First-principles data

PBEsol+U+V (U and V by linear response) run on Rb3Cr4F12 in R-3, element: Cr finished: maximum local magnetic moment (PBEsol+U+V) = 3.14 μ_B
PBEsol+U+V (U and V by linear response) run on Cs2BeMn2Te4 in P42/nnm, element: Mn finished: maximum local magnetic moment (PBEsol+U+V) = 4.46 μ_B
PBEsol+U+V (U and V by linear response) run on MnV₅O₆ in #47, element: V finished: maximum local magnetic moment (PBEsol+U+V) = 4.21 μ_B
PBEsol+U+V (U and V by linear response) run on NiF3 in R-3, element: Ni finished: maximum local magnetic moment (PBEsol+U+V) = 1.73 μ_B
PBEsol+U+V (U and V by linear response) run on Lu₂CuTiO₆ in #14, element: Cu finished: maximum local magnetic moment (PBEsol+U+V) = 0.68 μ_B
PBEsol+U+V (U and V by linear response) run on Fe₅F₁₄ in #5, element: Fe finished: maximum local magnetic moment (PBEsol+U+V) = 3.98 μ_B
PBEsol+U+V (U and V by linear response) run on CsCuF₃ in #15, element: Cu finished: maximum local magnetic moment (PBEsol+U+V) = 0.76 μ_B
PBEsol+U+V (U and V by linear response) run on MnWI₅ in #40, element: W finished: maximum local magnetic moment (PBEsol+U+V) = 4.52 μ_B